rutile TiO2 (space group P42/mnm), Os on Ti's site, charge 0, spin 1, about D2h symmetry, nucleus: Ti with 6 O at 1.92 to 1.97 Å, 3.59 Å from the atom with the most spin, mean of 4 alike by PBEsol on HSE06 geometries (remark: not checked against measurements) → nuclear quadrupole coupling constant C_Q of ⁴⁷Ti -11.4 MHz
monoclinic hafnium oxide (space group P21/c), Ti–Sn complex (Ti_Hf–Sn_Hf), charge -1, spin 1/2, about C1 symmetry, nucleus: Ti with 7 O at 2.02 to 2.28 Å, part of the defect and with the most spin by r2SCAN on HSE06 geometries (remark: not checked against measurements) → nuclear quadrupole coupling constant C_Q of ⁴⁷Ti -57.5 MHz
hafnon (hafnium silicate), Ti–La complex (Ti_Hf–La_Hf), charge +1, spin 1, about C1 symmetry, nucleus: Ti with 7 O at 1.91 to 2.10 Å, part of the defect, 3.03 Å from the atom with the most spin by PBEsol on HSE06 geometries (remark: not checked against measurements) → nuclear quadrupole coupling constant C_Q of ⁴⁷Ti -14.3 MHz
4H-silicon carbide, Ti–Ga complex (Ti_Si–Ga_Si), 4H polytype, charge 0, spin 1/2, on the hexagonal site of Si and the quasi-cubic site of Si, about Cs symmetry, nucleus: Ti with 4 C at 1.97 to 2.01 Å, part of the defect, 3.7 Å from the atom with the most spin by r2SCAN on HSE06 geometries (remark: not checked against measurements; probably depends on the cell's size) → nuclear quadrupole coupling constant C_Q of ⁴⁷Ti 14.9 MHz
HfZrO4 (space group Pc), Al on Hf's site next to Ti on Hf's site, polar orthorhombic phase, Hf and Zr in alternate (001) planes, charge 0, spin 1/2, about C1 symmetry, nucleus: Ti with 7 O at 1.84 to 2.71 Å, part of the defect, 2.71 Å from the atom with the most spin by PBEsol on HSE06 geometries (remark: not checked against measurements; a lower, rearranged state exists) → nuclear quadrupole coupling constant C_Q of ⁴⁷Ti 45.0 MHz